Simulation summary

F interstitial in amorphous In-Ga-Zn-O (In:Ga:Zn = 4:1:1) (fluoride site in the -1 state, F bound to 2 In (2.19, 2.25 Å), E_F at the CB edge, ref. ½F2) was studied in DD-PBE0 (remark: a learned potential made the glass; not checked against measurements; one site in one model; includes a lasting rearrangement of the glass), where its formation energy (charge -1) equals -3.13 eV.

SiIOC(CH3)(CHC(CH3)(O)) adsorbed on Ru/Si-terminated CsCl-type RuSi(110) was studied in rev-vdW-DF2 (remark: this method missed its lab check), where its formation energy (against CH4(g), H2O(g), SiH4(g), HI(g) and H2(g)) equals 2.45 eV.

Within rev-vdW-DF2, adsorbed CH3N(CH2)CH3 on the Al-terminated γ-TiAl(110) surface (remark: this method missed its lab check) is found to have a formation energy (against CH4(g), NH3(g) and H2(g)) of 2.16 eV.

Within r2SCAN+rVV10//rev-vdW-DF2, Mo(C6H6)(NH3) adsorbed on the Mo/N-terminated (001) surface of β-Mo2N (remark: the same calculation in rev-vdW-DF2 missed its lab check; close to its periodic image, so may depend on the cell's size; some starts fell apart, so it may be short-lived) is found to have a formation energy (against Mo(s), CH4(g), NH3(g) and H2(g)) of 5.44 eV.

SiF2I adsorbed on the Si-terminated Mo5Si3(110) surface was studied in rev-vdW-DF2 (remark: this method missed its lab check), where its formation energy (against HF(g), SiH4(g), HI(g) and H2(g)) equals -4.27 eV.

Within optB88-vdW//rev-vdW-DF2, MoH2Cp adsorbed on Si-terminated tetragonal MoSi2(112) (remark: the same calculation in rev-vdW-DF2 missed its lab check; some starts fell apart, so it may be short-lived) is found to have a formation energy (against Mo(s), CH4(g) and H2(g)) of 4.23 eV.

Within HSE06 (relaxed in HSE06), O interstitial in amorphous In-Ga-Zn-O (In:Ga:Zn = 1:3:2) (local structure when q = 0: peroxide unit, O–Ga/O–In = 1.89/2.13 Å for one O and 1.93/2.55 Å for the other, E_C − E_F = 0, energy referred to ½O2) (remark: a learned potential made the glass; not checked against measurements, and a related check on crystals missed; one site in one model) is found to have a formation energy (charge 0) of 1.08 eV, a formation energy (charge -1) of 0.36 eV and a formation energy (charge -2) of -1.39 eV.

Al(CH3CH(CH3)O)(C2H5) adsorbed on Al-terminated Al3Ti(110) was studied in r2SCAN+rVV10//rev-vdW-DF2 (remark: the same calculation in rev-vdW-DF2 missed its lab check), where its formation energy (against Al(s), CH4(g), H2O(g) and H2(g)) equals 1.20 eV.

Within optB88-vdW//rev-vdW-DF2, Cu(C2H5)* on Cu(111) (remark: the same calculation in rev-vdW-DF2 missed its lab check) is found to have a formation energy (against Cu(s), CH4(g) and H2(g)) of 2.01 eV.

Within RPBE//rev-vdW-DF2, P2 adsorbate on IrSi(011) with Si termination, indexed with axes b < a < c (remark: the same calculation in rev-vdW-DF2 missed its lab check) is found to have a formation energy (against PH3(g) and H2(g)) of -1.40 eV.

fluorine incorporated in place of oxygen in an amorphous oxide of In, Ga and Zn in the atomic ratio 1:1:4 (n-type limit (E_F at the CBM), chemical potentials set by ½F2 and ½O2, original first shell of the O site: Ga at 1.82 Å, Zn at 1.89 and 1.92 Å) was studied in HSE06 (relaxed in HSE06) (remark: a learned potential made the glass; not checked against measurements; one site in one model), where its formation energy (charge +1) equals -0.55 eV and its formation energy (charge -1) equals 1.69 eV.

the F-for-O substitution in amorphous In-Zn oxide with 1 In to every 1 Zn (at an O site originally bonded to Zn at 1.96 Å, In at 2.09 Å, In at 2.14 Å, Zn at 2.22 Å, Fermi level at the conduction band minimum, against ½F2 and ½O2) was studied in r2SCAN (remark: a learned potential made the glass; not checked against measurements; one site in one model), where its formation energy (charge +1) equals -1.83 eV.

Within r2SCAN+rVV10//rev-vdW-DF2, CH adsorbed on the Si-terminated NbSi2(10-12) surface (remark: the same calculation in rev-vdW-DF2 missed its lab check) is found to have a formation energy (against CH4(g) and H2(g)) of 0.79 eV.

Within r2SCAN, an interstitial H2O (molecular or as 2 OH) in amorphous InGaZnO4 quenched at 270 K/ps (at a site beside a void where it rests at charge 0 as two hydroxyls, with O bonded to Zn at 2.12 Å, In at 2.20 Å, In at 2.26 Å, and O bonded to Zn at 1.92 Å, In at 2.10 Å, Fermi level at the conduction band minimum, against water vapour) (remark: a learned potential made the glass; not checked against measurements, and a related check on crystals missed; without dispersion; one site in one model) is found to have a formation energy (charge 0) of -1.92 eV.

O interstitial in amorphous In-Ga-Zn-O (In:Ga:Zn = 2:1:2) (at a site where it rests at charge 0 as a peroxide ion, with O bonded to Ga at 1.93 Å, In at 2.32 Å, In at 2.50 Å, and O bonded to Ga at 1.99 Å, Zn at 2.05 Å, Fermi level at the conduction band minimum, against ½O2) was studied in DD-PBE0 (remark: a learned potential made the glass; not checked against measurements, and a related check on crystals missed; one site in one model; includes a lasting rearrangement of the glass), where its formation energy (charge -2) equals -1.16 eV.

Within rev-vdW-DF2, Ta(CO)4(ads) on nitrogen-terminated ε-TaN(10-11) (remark: this method missed its lab check) is found to have a formation energy (against Ta(s), CH4(g), H2O(g) and H2(g)) of 3.54 eV.

Within optB88-vdW//rev-vdW-DF2, Al(C2H5)Cl adsorbed on the Al/Ir-terminated IrAl(110) surface (remark: the same calculation in rev-vdW-DF2 missed its lab check) is found to have a formation energy (against Al(s), CH4(g), HCl(g) and H2(g)) of -1.90 eV.

ring-C5 adsorbed on Ru(0001) (ring-C5: a ring of bare carbon atoms) was studied in r2SCAN+rVV10//rev-vdW-DF2 (remark: the same calculation in rev-vdW-DF2 missed its lab check), where its formation energy (against CH4(g) and H2(g)) equals 9.74 eV.

CH3CH2O adsorbed on Mo(110) precovered with 10.7 F per nm² (1.12 nm² cell) was studied in rev-vdW-DF2 (remark: this method missed its lab check on clean surfaces; the layer has a lower arrangement that the search missed), where its formation energy (against CH4(g), H2O(g) and H2(g)) equals -0.11 eV and its change in adsorption energy from the clean surface (positive if weaker) equals 0.05 eV.

Within rev-vdW-DF2, CH3CH2CH2C* on Rh(211) (remark: this method missed its lab check) is found to have a formation energy (against CH4(g) and H2(g)) of 2.00 eV.

Within HISS, nitrogen incorporated in place of oxygen in an amorphous oxide of In, Ga and Zn in the atomic ratio 1:2:1 (O site coordinated by one Ga (1.88 Å), two Zn (2.03, 2.12 Å) and one In (2.32 Å) in the pristine host, Fermi level at CBM, relative to ½N2 and ½O2) (remark: a learned potential made the glass; not checked against measurements, and a related check on crystals missed; one site in one model) is found to have a formation energy (charge +1) of 6.59 eV and a formation energy (charge -1) of 2.94 eV.

molecular O2 at an interstitial site in a-In-Zn-O (In:Zn atomic ratio 1:5) (void-adjacent site, q = 0 geometry: triplet O2, no metal bond on one O, d(O–Zn) = 2.34 Å for the other, E_F = E_CBM, referenced to gas-phase O2) was studied in HSE06 (remark: a learned potential made the glass; not checked against measurements, and a related check on crystals missed; without dispersion; one site in one model; includes a lasting rearrangement of the glass), where its formation energy (charge 0) equals 1.40 eV, its formation energy (charge -1) equals 0.29 eV and its formation energy (charge -2) equals 0.72 eV.

CH3CCHC adsorbed on the Co/Si-terminated CoSi(100) surface was studied in optB88-vdW//rev-vdW-DF2 (remark: the same calculation in rev-vdW-DF2 missed its lab check), where its formation energy (against CH4(g) and H2(g)) equals 4.18 eV.

Within HSE06, nitrogen incorporated in place of oxygen in an amorphous oxide of In, Ga and Zn in the atomic ratio 5:1:6 (n-type limit (E_F at the CBM), chemical potentials set by ½N2 and ½O2, original first shell of the O site: Ga at 1.84 Å, In at 2.06 and 2.16 Å) (remark: a learned potential made the glass; not checked against measurements, and a related check on crystals missed; one site in one model) is found to have a formation energy (charge +1) of 5.75 eV and a formation energy (charge -1) of 3.95 eV.